Calculated properties

We ran ωB97M-V//PBE0-D3(BJ) on the gas-phase reaction Be(OEt)2 → Be(OEt) + OEt (remark: not checked against measurements) and found that its bond dissociation enthalpy at 298 K is 513.3 kJ/mol, its reaction Gibbs free energy at 298 K and 1 bar is 460 kJ/mol, its reaction Gibbs free energy at 500 K and 1 bar is 421 kJ/mol and its reaction Gibbs free energy at 700 K and 1 bar is 381 kJ/mol. We ran RPBE//rev-vdW-DF2 on cyclo[CH2CH2CH2CH2CH2CH2CHCH]* → cyclo[CH2CH2CH2CHCH2CH2CHCH]* + H* on Ru(0001) (remark: not checked against measurements) and found that its surface reaction energy ΔE, each adsorbate in its own cell is 0.66 eV. We ran LC-ωPBE-D3(BJ)/SMD//B3LYP-D4 on the aqueous cleavage of the Ti-O bond of Ti(OH)3-OTi(OH)3 (a cluster model of TiO2) by HBr (3 further explicit waters, etchant at 1 mol/L, its parts already together, a path on which the metal first binds the new group) (remark: this method missed its lab check; the metal has fewer neighbors than in many solids, so may react far more easily than its film; the metal may hold too few waters; ωB97M-V's barriers on metals are below measured ones; forms with a further bridge, which can be much lower, were left out) and found that its ΔG‡ at 25 °C (maximum rise in G from the reactants or any prior minimum) is 51.5 kJ/mol and its log10(k_Eyring/s⁻¹) per bond at 25 °C with 1 mol/L pre-associated etchant is 3.8. We ran ωB97M-V/C-PCM//B3LYP-D4 on the aqueous cleavage of the Hf-O bond of Hf(OH)3-OHf(OH)3 (a cluster model of HfO2) by H2SO4 (3 further explicit waters, etchant at 1 mol/L, its parts already together, a path on which the metal first binds the new group) (remark: this method missed its lab check; the metal has fewer neighbors than in many solids, so may react far more easily than its film; the metal may hold too few waters; ωB97M-V's barriers on metals are below measured ones; forms with a further bridge, which can be much lower, were left out) and found that its ΔG‡ at 25 °C (maximum rise in G from the reactants or any prior minimum) is 83.6 kJ/mol and its log10(k_Eyring/s⁻¹) per bond at 25 °C with 1 mol/L pre-associated etchant is -1.9. We ran r2SCAN+rVV10 on an M-phase (P21/c) ZrO2 (-101) film with 8 layers of metal ions and vacuum on both sides (with 1 adsorbed HF per face in a 35 Å² surface unit cell) (remark: not checked against measurements) and found that its mean Bader charge of the cations in cation layer 1, counted inward from the surface and averaged over the two faces is 2.67 e, its mean Bader charge of the cations in cation layer 2, counted inward from the surface and averaged over the two faces is 2.68 e, its mean Bader charge of the cations in cation layer 3, counted inward from the surface and averaged over the two faces is 2.67 e and its mean Bader charge of the cations in cation layer 4, counted inward from the surface and averaged over the two faces is 2.67 e. When randomly placed Pt atoms on Al sites in Pt2Al3 in P-3m1 (concentration 10% on the aluminum sublattice, 6.0 per 100 sites overall, frozen ions, orientationally averaged) is calculated with PBEsol + Kubo-Greenwood (remark: not checked against measurements; spin-orbit coupling, which is left out, would probably raise it), the ρ_res is 66.1 micro-ohm cm and the specific residual resistivity of the defects ρ_0/c is 11 μΩ cm per % of sites. We ran r2SCAN on r2SCAN+rVV10 geometries on a Hf atom (in C8H13HfO; bonded to O and 6 C, and to O of the surface) of the adsorbed product of the step O-H* + Hf(MeCp)2Me(OMe) → O-Hf(MeCp)Me(OMe)* + MeCpH on SiO2(101) (α-cristobalite, single SiOH: 4.9 nm⁻²) (areal coverage of 0.61 per square nanometer) (remark: the product may have lower forms) and found that its initial-state Bader charge of Hf (no core hole) is 2.35 e, its Bader charge of Hf with the core hole (hole charge included) is 2.35 e and its number of electrons gained by the adsorbate on core-hole formation from Bader analysis, which overestimates the charge transfer is 0.20. We ran ωB97M-V//ωB97X-D3(BJ) on the product complex (PC) for the ligand exchange Ta(CH3)3Cl2(g) + AlH3(g) → TaH(CH3)3Cl(g) + AlH2Cl(g) (calculated as a singlet) (remark: not checked against measurements) and found that its 298 K enthalpy referenced to the isolated reactants is -109.2 kJ/mol. When a complex of a vacancy and O at an interstitial site (V_Si–O_i) in Si (charge +1, spin 1/2, about C2v symmetry, nucleus: Si with 4 Si at 2.36 Å, 5.74 Å from the atom with the most spin, mean of 4 alike) is calculated with PBEsol on HSE06 geometries (remark: another electronic state than HSE06's; the isotropic part lacks core polarization), the ²⁹Si Fermi contact term is -3.76 MHz and the b(²⁹Si) (A∥ = a + 2b) is -1.15 MHz. When La4C2Br5 in Immm (r2SCAN structure, axes a < b < c) is calculated with r2SCAN + Boltzmann transport with a constant mean free path (remark: this method missed its lab check; without dispersion, so weakly bound layers or chains may lie too far apart; may not be converged; so anisotropic that a polycrystal's value can lie far from the mean; numerically unsure, as it hardly conducts in one direction), the n_H(295 K) from the magnitude of the mean Hall coefficient is 0.554 ×10²² cm⁻³. When a C atom (bonded to 3 H and C, and to Mo of the surface) of intact adsorbed acetylacetone (enol) on pristine molybdenum (110) substrate (areal coverage of 0.89 per square nanometer) is calculated with r2SCAN+rVV10, the d_min(C–H) is 1.09 Å, the maximum C–H bond length is 1.15 Å, the r(C-C) is 1.50 Å, the carbon–molybdenum bond distance to the surface is 2.55 Å and the perpendicular height above the outermost heavy atom of the adsorbate-free substrate is 2.6 Å. When cleavage of chlorine from surface-bound SiCl2, with SiCl and Cl both staying adsorbed, on NiSi2(111) terminated by silicon is calculated with harmonic transition-state theory on rev-vdW-DF2 (remark: this method missed its lab check on barriers), the decadic logarithm of the forward rate coefficient in s⁻¹ at 200 °C is 10.7, the decadic logarithm of the forward rate coefficient in s⁻¹ at 300 °C is 11.0, the decadic logarithm of the forward rate coefficient in s⁻¹ at 400 °C is 11.2, the log10 of the reverse rate constant in s⁻¹ at 300 °C, per site at unit coverages is 8.7 and the log10 of the reaction probability per incident gas molecule at 300 °C is 0.0. We ran optB88-vdW//rev-vdW-DF2 on the reaction SiH3CH3* → CH3* + SiH3* on Si-terminated tetragonal WSi2(112) (remark: not checked against measurements) and found that its surface reaction energy ΔE, each adsorbate in its own cell is -1.17 eV. When the gas-phase dissociative ionization e⁻ + LaEtCl2 → LaEtCl⁺ + Cl + 2 e⁻ is calculated with ωB97M-V//ωB97X-D3(BJ) (remark: not checked against measurements), the 0 K thermochemical limit for the reaction is 10.65 eV. We ran PBE0-D3(BJ)//ωB97X-D3(BJ) on gaseous nHexNH2 (name: hexylamine) and found that its IP_vert is 9.13 eV and its adiabatic IE is 8.28 eV. When TiO2:Ga,Ta (rutile, 1 Ga_Ti + 1 Ta_Ti in 8 f.u.) (most stable ordering identified (Cm), optimized at zero stress, undistorted rutile axes labeled so that a ≤ b) is calculated with LDA (remark: not checked against measurements), the cell parameter a is 4.570 Å, the b is 4.570 Å, the c is 2.941 Å, the cell volume divided by the number of formula units is 30.72 Å^3 and the largest departure of a unit-cell angle from 90° is 0.2 degrees. When a free-standing 0.79 nm diameter [100] nanowire of Nb in Im-3m (9 atoms per unit cell) is calculated with RPBE on rescaled r2SCAN geometries (remark: functionals differ widely on its moments), the largest local magnetic moment on any atom is 0.33 μ_B, the lowest signed atom-resolved magnetic moment (positive along the largest moment) is 0.05 μ_B and the net magnetic moment per 9-atom cell (sum of atomic moments) is 1.93 μ_B. When the gas-phase ion-pair formation e⁻ + PO(OMe) → PO⁻ + OCH3⁺ (rearranged) + e⁻ is calculated with B2GP-PLYP-D3(BJ)//ωB97X-D3(BJ) (remark: not checked against measurements), the 0 K thermochemical limit for the reaction is 10.38 eV. We ran HSE06+D3(BJ)//r2SCAN+rVV10 on a 2-atom Rh cluster on β-Si3N4(0001) with 6.0 Si-H and 6.0 NH per nm² (most stable isomer identified, with any surface reaction) (remark: the same calculation in r2SCAN+rVV10 missed its lab check; it reacts with the surface, and a lower structure may well be missing) and found that its energy per atom to break the cluster up completely into isolated adatoms on the surface is 0.48 eV and its average binding energy per atom of the supported cluster, free-atom reference (positive = bound) is 3.32 eV. We ran LAK on r2SCAN geometries on an O atom (neighbours Ga at 1.89 Å (which has 3 O), Zn at 1.99 Å (4 O), In at 2.16 Å (6 O), In at 2.39 Å (5 O); 3.27 Å from the defect) at an O vacancy (charge +1; the missing O was bonded to 1 In, 1 Ga and 1 Zn; nearest metals Ga at 1.7 Å, In at 2.2 Å, Zn at 3.0 Å, Zn at 3.4 Å and Zn at 3.8 Å) in InGaZnO4 in a low-density amorphous state at 5.24 g/cm³ (remark: a learned potential made the glass; this form is never the stable one in HSE06) and found that its integrated s spin density within the atom's PAW sphere is 0.003 electrons and its p-projected spin density integrated over the atomic PAW sphere is 0.054 electrons. When orthorhombic Pca2_1 ZrO2 with La and Si on 6.25% and 3.12% of the cation sites and compensating V_O on 1.56% of the O sites (no applied stress, one SQS realization with cell contents Zr29La2SiO63) is calculated with r2SCAN+rVV10, the ECN of La is 7.0, the mean bond distance of La to its bonded neighbours is 2.396 Å, the ECN of Zr is 6.4, the mean bond distance of Zr to its bonded neighbours is 2.139 Å, the ECN of Si is 4.0 and the mean bond distance of Si to its bonded neighbours is 1.679 Å. We ran HISS on a Si vacancy (V_Si) in zircon-type HfSiO4 (net spin moment: 1 μB for charge -3, 0 μB for charge -4, metastable defect configuration for charge -3) (remark: one charge is never the lowest (negative U); an unsure charge correction) and found that its mass-weighted lattice relaxation ΔQ between the -3 and -4 charge states is 3.42 amu^½ Å and its largest single-atom relaxation between charge states -3 and -4 is 0.18 Å. We ran r2SCAN+rVV10 on Sn-substituted rutile TiO2 (1 Sn_Ti per 8-f.u. cell) (monoclinic Cm structure, (110) film constrained to the MoO2 lattice, directions refer to the ideal rutile cell, taking a ≤ b) (remark: not checked against measurements) and found that its cell parameter a is 4.769 Å, its b is 4.769 Å, its c is 2.781 Å, its cell volume divided by the number of formula units is 31.60 Å^3 and its largest departure of a unit-cell angle from 90° is 2.1 degrees. We ran transition-state theory on r2SCAN+rVV10 on one Ar atom in Al2O3 glass (at the bottleneck of one simulation cell, within a ring of 5 Al and 5 O, centered 1.87 Å from the nearest atom of the unperturbed glass, shortest contact Ar···O 2.41 Å) (remark: not checked against measurements; a learned potential made the glass; bonds of the glass change; uncertain by an order of magnitude or more; a real film may be far more permeable) and found that its decimal logarithm of the permeability P (mol m⁻¹ s⁻¹ Pa⁻¹) of that simulation cell in the dilute-gas limit at 25 °C is -100.9, its decimal logarithm of the permeability P (mol m⁻¹ s⁻¹ Pa⁻¹) of that simulation cell in the dilute-gas limit at 200 °C is -68.7 and its decimal logarithm of the permeability P (mol m⁻¹ s⁻¹ Pa⁻¹) of that simulation cell in the dilute-gas limit at 400 °C is -52.5. When anion dissociation (CuFCl⁻ → CuCl⁻ + F, gas phase) is calculated with ωB97M-V//ωB97X-D3(BJ) (remark: not checked against measurements), the dissociation energy (T = 0 K) is 5.85 eV. We ran r2SCAN on r2SCAN+rVV10 geometries on an O atom (bonded to H and C; donating an H bond to O) of intact adsorbed hexafluoroacetylacetone (enol) on bare CoSi2(111) slab whose topmost trilayer is Si–Co–Si (areal coverage of 0.91 per square nanometer) and found that its initial-state Bader charge of O (no core hole) is -1.20 e, its Bader charge of O with the core hole (hole charge included) is -0.76 e and its number of electrons gained by the adsorbate on core-hole formation from Bader analysis, which overestimates the charge transfer is 0.54. When an O atom (bonded to 2 In and 2 Zn; 3.40 Å from the defect) at interstitial H (charge +1; as a hydroxyl; nearest metals Zn at 2.2 Å, Ga at 2.5 Å, In at 2.7 Å, In at 2.7 Å and In at 2.7 Å) in In-Ga-Zn oxide (amorphous, 5:1:3 metal atomic ratio) is calculated with HSE06 on r2SCAN geometries (remark: such values missed their lab check; a learned potential made the glass; the structure isn't a minimum in HSE06; the sign means little, as η is near 1), the ¹⁷O QCC (C_Q) is 2.28 MHz. We ran r2SCAN molecular dynamics on one impact of a neutral 15 eV He atom on pristine tungsten (100) surface (normal incidence, impact parameters 0.77 Å to top-layer W and 1.23 Å to W at depth 1.5 Å, slab at 0 K, depth measured from the topmost host atom, positive inward) (remark: one trajectory, not a mean) and found that its E_k(projectile) at t = 0.5 fs is 14.94 eV, its E_k(projectile) at t = 2.9 fs is 14.85 eV, its E_k(projectile) at t = 5.3 fs is 14.65 eV, its E_k(projectile) at t = 7.8 fs is 13.75 eV, its E_k(projectile) at t = 11.1 fs is 5.18 eV and its E_k(projectile) at t = 14.1 fs is 11.22 eV. We ran PBE0-D3(BJ) on gaseous [Nb(NH2)5]2 and found that its dipole moment is 0.00 D, its HOMO level is -6.10 eV, its calculated H-L gap is 4.92 eV, its ZPVE is 686.4 kJ/mol, its entropy at 298 K and standard pressure is 594 J/(mol K) and its harmonic wavenumber of the strongest infrared band is 656 cm⁻¹. We ran r2SCAN on B-substituted SiGe (F-43m, 3.12% B occupancy on the Ge site, 7.3×10²⁰ cm⁻³) (ordered alloy, periodic dopants in charge state q = 0, undoped lattice parameters from r2SCAN, w/o SOC) (remark: the same calculation in HSE06 missed its lab check) and found that its calculated energy gap change due to doping, between the band edges of host character is -0.017 eV. When the reaction Cl* + H* → HCl(g) (recombinative desorption) with one atom from each of two neighbouring top atoms that aren't dimerised (GeH-Cl and GeH-H) on otherwise H-covered Ge(001)-2×1 at ε∥ = −1.5% (A = 2.48 nm² per surface cell) is calculated with transition-state theory on RPBE//r2SCAN+rVV10 (remark: r2SCAN+rVV10 missed its lab check on barriers; a lower path may exist), the log10(k/s⁻¹) at 300 °C is -0.6, the log10(k/s⁻¹) at 400 °C is 1.4 and the log10(k/s⁻¹) at 500 °C is 3.0. We ran rev-vdW-DF2//r2SCAN+rVV10 on the reaction Ca* + 2 F* + HCl(g) → Ca vacancy + CaFCl(g) + HF(g) at a top Ca atom (originally bonded to 7 F) on CaF2(111) (1.52 nm² cell) (remark: r2SCAN+rVV10 missed its lab check on which materials etch) and found that its ΔE_overall per atom removed is 5.75 eV.